DFT results

Calculations on a surface Al atom (bonded to 3 N, and to F of the adsorbate; 0.8 Å below the adsorbate-free surface's top heavy atom; one of 3 alike) beside reacted F2 (split into 2 × F (on Al)) on bare AlN (10-10) substrate (adsorbate coverage of 1.08 per nm²) with HSE06 ΔSCF on r²SCAN+rVV10 geometries (remark: its lab check passed, but had no case like this; other products may be lower) yield a ΔBE(Al 2p3/2) vs. the substrate peak of 0.66 eV.